Simulation summary

compound; case; method; remark; result
polar orthorhombic (Pca21) ZrO2 with Ti on 12.5% of the cation sites; stress-free, one quasi-random Zr28Ti4O64 cell, single domain, axis 1 the long one and 3 along the polarization as counted from fluorite; HSE06 hybrid DFT; "not checked against measurements; uncertain, as one strain is very soft"; "d33 -6.2 pm/V; d31 -30.1 pm/V; d32 -3.6 pm/V; d15 -16.8 pm/V; d24 6.3 pm/V"
wurtzite-type GaN with calcium substituted on 25% and germanium on 25% of the cation sites; stress-free, one quasi-random Ga24Ca12Ge12N48 cell, single domain; r2SCAN+rVV10; this method missed its lab check; "d33 7.7 pm/V; d31 -3.5 pm/V; d15 -3.5 pm/V; d33,f with in-plane substrate clamping, along c 4.65 pm/V"
polar orthorhombic (Pca21) Hf0.5Zr0.5O2 with N on 1.56% of the anion sites and F on 1.56% of the anion sites; stress-free, one quasi-random Hf16Zr16O62NF cell, single domain, axis 1 the long one and 3 along the polarization as counted from fluorite; DFT (PBEsol); not checked against measurements; "d33 -1.8 pm/V; d31 -2.4 pm/V; d32 -2.4 pm/V; d15 -2.8 pm/V; d24 8.2 pm/V; d33,f with in-plane substrate clamping, along c -3.40 pm/V"
wurtzite-type AlN with calcium substituted on 8.33% and zirconium on 8.33% of the cation sites; stress-free, one quasi-random Al40Ca4Zr4N48 cell, single domain; r2SCAN+rVV10; this method missed its lab check; "d33 9.0 pm/V; d31 -3.7 pm/V; d15 -3.7 pm/V; d33,f with in-plane substrate clamping, along c 6.02 pm/V"
wurtzite-type AlN with boron substituted on 4.17% and gadolinium on 4.17% of the cation sites; stress-free, one quasi-random Al44B2Gd2N48 cell, single domain; DFT-LDA; the same calculation in r2SCAN+rVV10 missed its lab check; "d33 6.5 pm/V; d31 -2.7 pm/V; d15 -3.6 pm/V; d33,f with in-plane substrate clamping, along c 4.62 pm/V"
wurtzite-type GaN with magnesium substituted on 25% and niobium on 12.5% of the cation sites; stress-free, one quasi-random Ga30Mg12Nb6N48 cell, single domain; r2SCAN+rVV10; this method missed its lab check; "d33 7.2 pm/V; d31 -2.8 pm/V; d15 -3.3 pm/V; d33,f with in-plane substrate clamping, along c 4.95 pm/V"
gadolinium- and scandium-doped Pca2_1 HfO2 with the two dopants on 3.12% and 3.12% of the cation sites respectively and 1.56% of the O sites vacant for charge compensation; stress-free, one quasi-random Hf30GdScO63 cell, single domain, axis 1 the long one and 3 along the polarization as counted from fluorite; r2SCAN+rVV10; not checked against measurements; "d33 -2.0 pm/V; d31 -2.2 pm/V; d32 -1.7 pm/V; d15 -2.2 pm/V; d24 7.0 pm/V; d33,f with in-plane substrate clamping, along c -3.27 pm/V"
wurtzite-type GaN with magnesium substituted on 25% and tin on 25% of the cation sites; stress-free, one quasi-random Ga24Mg12Sn12N48 cell, single domain; DFT-LDA; "the same calculation in r2SCAN+rVV10 missed its lab check; the gap is narrow, which makes responses unsure"; "d33 6.4 pm/V; d31 -3.0 pm/V; d15 -5.4 pm/V; d33,f with in-plane substrate clamping, along c 4.42 pm/V"
Hf0.5Zr0.5O2:(Sc,P) in the polar Pca2₁ phase, on 3.12% and 3.12% of cation sites respectively; stress-free, one quasi-random Hf15Zr15ScPO64 cell, single domain, axis 1 the long one and 3 along the polarization as counted from fluorite; DFT (PBEsol); not checked against measurements; "d33 -1.6 pm/V; d31 -3.4 pm/V; d32 -2.6 pm/V; d15 -2.7 pm/V; d24 8.7 pm/V; d33,f with in-plane substrate clamping, along c -3.62 pm/V"
wurtzite-type GaN with zinc substituted on 6.25% and tungsten on 2.08% of the cation sites; stress-free, one quasi-random Ga44Zn3WN48 cell, single domain; r2SCAN meta-GGA; the same calculation in r2SCAN+rVV10 missed its lab check; "d33 2.6 pm/V; d31 -1.4 pm/V; d15 -2.8 pm/V; d33,f with in-plane substrate clamping, along c 1.88 pm/V"
wurtzite-type Ga0.75Sc0.25N with lutetium substituted on 2.08% of the cation sites; stress-free, one quasi-random Ga35Sc12LuN48 cell, single domain; DFT (PBEsol); the same calculation in r2SCAN+rVV10 missed its lab check; "d33 10.0 pm/V; d31 -4.0 pm/V; d15 -3.7 pm/V; d33,f with in-plane substrate clamping, along c 6.22 pm/V"
polar orthorhombic (Pca21) HfO2 with Te on 12.5% of the cation sites; stress-free, one quasi-random Hf28Te4O64 cell, single domain, axis 1 the long one and 3 along the polarization as counted from fluorite; DFT (PBEsol); "not checked against measurements; functionals disagree widely"; "d33 -0.6 pm/V; d33,f with in-plane substrate clamping, along c -2.35 pm/V"
HfO2:(Nb,N) in the polar Pca2₁ phase, 3.12% cation-site Nb and 1.56% anion-site N; stress-free, one quasi-random Hf31NbO63N cell, single domain, axis 1 the long one and 3 along the polarization as counted from fluorite; HSE06 hybrid DFT; not checked against measurements; "d33 -1.5 pm/V; d31 -4.5 pm/V; d32 -1.7 pm/V; d15 -3.9 pm/V; d24 5.9 pm/V; d33,f with in-plane substrate clamping, along c -3.14 pm/V"
wurtzite-type ZnO with calcium substituted on 4.17% of the cation sites; stress-free, one quasi-random Zn46Ca2O48 cell, single domain; r2SCAN+rVV10; this method missed its lab check; "d33 15.1 pm/V; d31 -7.3 pm/V; d15 -14.6 pm/V; d33,f with in-plane substrate clamping, along c 6.79 pm/V"
wurtzite AlN with Mg on 4.17% of the cation sites and Hf on 4.17% of the cation sites; stress-free, one quasi-random Al44Mg2Hf2N48 cell, single domain; DFT-LDA; the same calculation in r2SCAN+rVV10 missed its lab check; "d33 7.9 pm/V; d31 -3.2 pm/V; d15 -3.2 pm/V; d33,f with in-plane substrate clamping, along c 5.64 pm/V"
wurtzite-type ZnO with lithium substituted on 16.7% and indium on 16.7% of the cation sites; stress-free, one quasi-random Zn32Li8In8O48 cell, single domain; DFT-LDA; "the same calculation in r2SCAN+rVV10 missed its lab check; the gap is narrow, which makes responses unsure"; "d33 37.8 pm/V; d31 -16.1 pm/V; d15 -17.1 pm/V; d33,f with in-plane substrate clamping, along c 15.49 pm/V"
wurtzite-type GaN with calcium substituted on 25% and hafnium on 25% of the cation sites; stress-free, one quasi-random Ga24Ca12Hf12N48 cell, single domain; r2SCAN+rVV10; this method missed its lab check; "d33 27.3 pm/V; d31 -10.5 pm/V; d15 -4.1 pm/V; d33,f with in-plane substrate clamping, along c 12.56 pm/V"
polar orthorhombic (Pca21) Hf0.5Zr0.5O2 with Ce on 3.12% of the cation sites; stress-free, one quasi-random Zr16Hf15CeO64 cell, single domain, axis 1 the long one and 3 along the polarization as counted from fluorite; DFT (PBEsol); not checked against measurements; "d33 -2.5 pm/V; d31 -2.3 pm/V; d32 -2.4 pm/V; d15 -2.6 pm/V; d24 8.6 pm/V; d33,f with in-plane substrate clamping, along c -4.05 pm/V"
wurtzite GaN with Sr on 25% of the cation sites and Ge on 25% of the cation sites; stress-free, one quasi-random Ga24Sr12Ge12N48 cell, single domain; HSE06 hybrid DFT; the same calculation in r2SCAN+rVV10 missed its lab check; "d33 4.6 pm/V; d31 -1.5 pm/V; d15 -1.7 pm/V; d33,f with in-plane substrate clamping, along c 3.54 pm/V"
wurtzite-type GaN with erbium substituted on 4.17% of the cation sites; stress-free, one quasi-random Ga46Er2N48 cell, single domain; DFT-LDA; the same calculation in r2SCAN+rVV10 missed its lab check; "d33 3.4 pm/V; d31 -1.8 pm/V; d15 -3.7 pm/V; d33,f with in-plane substrate clamping, along c 2.43 pm/V"
polar orthorhombic (Pca21) Hf0.25Zr0.75O2 with Ge on 6.25% of the cation sites; stress-free, one quasi-random Zr23Hf7Ge2O64 cell, single domain, axis 1 the long one and 3 along the polarization as counted from fluorite; r2SCAN meta-GGA; not checked against measurements; "d33 -2.2 pm/V; d31 -8.2 pm/V; d32 -2.0 pm/V; d15 -9.2 pm/V; d24 12.7 pm/V; d33,f with in-plane substrate clamping, along c -4.62 pm/V"
Pca2₁ Hf0.5Zr0.5O2 with 18.8% La on cation sites, compensated by vacancies on 4.69% of O sites; stress-free, one quasi-random Hf13Zr13La6O61 cell, single domain, axis 1 the long one and 3 along the polarization as counted from fluorite; DFT-LDA; "not checked against measurements; functionals disagree widely"; "d33 -1.0 pm/V; d33,f with in-plane substrate clamping, along c -0.99 pm/V"
gallium- and scandium-doped Pca2_1 Hf0.5Zr0.5O2 with the two dopants on 6.25% and 6.25% of the cation sites respectively and 3.12% of the O sites vacant for charge compensation; stress-free, one quasi-random Hf14Zr14Ga2Sc2O62 cell, single domain, axis 1 the long one and 3 along the polarization as counted from fluorite; r2SCAN meta-GGA; "not checked against measurements; a more distorted form of the stress-free polar phase is lower"; "d33 -2.3 pm/V; d31 -4.7 pm/V; d32 -1.9 pm/V; d15 -4.1 pm/V; d24 7.6 pm/V; d33,f with in-plane substrate clamping, along c -4.13 pm/V"
wurtzite-type AlN with gallium substituted on 4.17% and yttrium on 4.17% of the cation sites; stress-free, one quasi-random Al44Ga2Y2N48 cell, single domain; r2SCAN meta-GGA; the same calculation in r2SCAN+rVV10 missed its lab check; "d33 5.6 pm/V; d31 -2.4 pm/V; d15 -2.9 pm/V; d33,f with in-plane substrate clamping, along c 4.19 pm/V"